Formula; Space group; Theory; Result
Ti2VPdN; P4/mmm; r2SCAN; "shortest V–N bond length 1.95 Å; shortest Ti–N bond length 2.06 Å; shortest Ti–Pd bond length 2.84 Å"
Ni₃Ca₃Si₂; Pnma; r2SCAN; "unscreened Drude plasma frequency ħω_p 2.36 eV; minimum unscreened plasma energy over polarizations 1.20 eV; first (lowest) plasmon energy 13.37 eV; negative of the ratio of the real to the imaginary part of the permittivity at 633 nm 0.54; solar absorptance αs (opaque) 42 %; visible light transmittance of a 10 nm film 43 %"